Calculated properties

Task: estimate the r2SCAN meta-GGA result for Ir6Pd2B8Br3 [P-1].
Answer: bulk modulus 41 GPa

Task: estimate the r2SCAN meta-GGA result for Co4Sc3GaCr4O16 [P2].
Answer: bulk modulus 184 GPa

Task: estimate the r2SCAN+rVV10 result for BaSn2TeSe2 [P-3m1].
Answer: bulk modulus 47 GPa

Task: estimate the r2SCAN+rVV10 result for PbSb2Te4 [R-3m].
Answer: bulk modulus 33 GPa

Q: What does r2SCAN+rVV10 give for Na4Mg2Sn6B9N9Se10S6 [P-6m2]?
A: The bulk modulus is 51 GPa.

Q: What does r2SCAN meta-GGA give for Sc10C3O8 [P-1]?
A: The bulk modulus is 162 GPa.

Q: What does r2SCAN meta-GGA give for HfZr2N4 [Cmcm]?
A: The bulk modulus is 238 GPa.

Task: estimate the r2SCAN+U result for KFe3(SO4)2(OH)6 [R-3m].
Answer: bulk modulus 54 GPa